| crystal | symmetry | case | method | remark | surface energy [J/m²] | lab value |
|---|---|---|---|---|---|---|
| NiCuAl$_2$(110) | P4/mmm | 6.2 Å slab | DFT-PBEsol | doubtful: it includes the strain energy of another functional's geometry | 1.54 | - |
| NbW$_4$(110) | I4/mmm | 6.7 Å slab | DFT-PBEsol | - | 3.48 | - |
| sodium chloride(001) | - | 5.6 Å slab | vdW-DF-cx | - | 0.29 | surface energy = 0.3 J/m² ((001) face, extrapolated to 0 K, cleavage or contact angle) |
| B33 ZrNi(001) | - | 12.2 Å slab | DFT-PBE | - | 1.85 | - |
| high-temperature clinoenstatite (magnesium metasilicate) | C2/c | (001) face, 7.4 Å slab | DFT-r2SCAN | - | 1.42 | - |
| PtNiGe2 | Pmc21 | (010) surface, 17.9 Å film | PW91 | doubtful: it includes the strain energy of another functional's geometry | 1.67 | - |
| tetragonal ZrOS | P4/nmm | (100) surface, 3.6 Å film | DFT-PBE | - | 0.30 | - |
| calcium hexaboride(110) | Pm$\bar{3}$m | 5.9 Å slab | rSCAN | doubtful: it includes the strain energy of another functional's geometry | 3.06 | - |
| TiNbRu$_2$(110) | P4/mmm | 6.5 Å slab | DFT-PBE | doubtful: it includes the strain energy of another functional's geometry | 2.23 | - |
| HfGeN$_2$O(010) | Cc | 6.2 Å slab | DFT-PBE | - | 1.34 | - |
| delta′-LiAl$_3$(111) | - | 7.0 Å slab | PET-MAD-S 1.6 (machine-learned potential) | - | 0.82 | - |
| rock-salt tin selenide(110) | - | 8.4 Å slab | DFT (LDA) | - | 0.39 | - |
| CaAgP(10$\bar{1}$0) | P$\bar{6}$2m | 6.1 Å slab | SevenNet-0 (machine-learned potential) | - | 0.85 | - |
| Cu$_3$Ni(111) | Pm$\bar{3}$m | 8.2 Å slab | WC | doubtful: it includes the strain energy of another functional's geometry | 1.76 | - |
| zirconium titanate(100) | C2/m | 5.1 Å slab | PET-OMAD-S (machine-learned potential) | - | 1.19 | - |
| Cu | Fm-3m | (001) surface, 7.1 Å film | CHGNet 0.3.0 (machine-learned potential) | - | 1.02 | Cu (Fm-3m): mean surface energy = 1.65 J/m² |